[r2SCAN ΔSCF on r2SCAN+rVV10 geometries] bare amorphous HfO2, surface Hf atom (bonded to 5 O, and to Cl of the adsorbate; 1.7 Å below the adsorbate-free surface's top heavy atom) beside reacted HfCl4 (split into Cl3Hf (on Hf and O) and Cl (on Hf)), coverage 0.84 per nm² (remark: its lab check passed, but had no case like this; one small patch, and a learned potential made the glass; other products may be lower; less sure for a transition metal in a compound): hafnium 4f7/2 core-electron binding energy shift (ΔCEBE) from the same level in the substrate = 0.28 eV, initial-state contribution to the Hf 4f7/2 core-level shift relative to the substrate peak = 0.29 eV, Hf 4f7/2 core-level shift from the substrate line (final-state part only) = -0.01 eV